When the dissociation of adsorbed CH$_{3}$CH$_{2}$OH into adsorbed CH$_{3}$CH$_{2}$O and H on Br-precovered Mo(110) (5.3 Br atoms per nm²) (1.12 nm² cell) is calculated with harmonic transition-state theory on optB88-vdW//rev-vdW-DF2 (remark: the same calculation in rev-vdW-DF2 missed its lab check on clean surfaces' barriers; the layer rearranges into a higher form than its reference, and a lower one may exist; any barrier to entering the layer is left out), the log10 of the reactive sticking coefficient at 300 °C, neglecting site blocking by the layer is -0.5.
We ran harmonic transition-state theory on optB88-vdW//rev-vdW-DF2 on the reaction RuO2* → RuO* + O* on Ru(0001) precovered with 5.9 N per nm² (1.02 nm² cell) (remark: the same calculation in rev-vdW-DF2 missed its lab check on clean surfaces' barriers; any barrier to entering the layer is left out) and found that its log10 of the reactive sticking coefficient at 300 °C, neglecting site blocking by the layer is 0.0.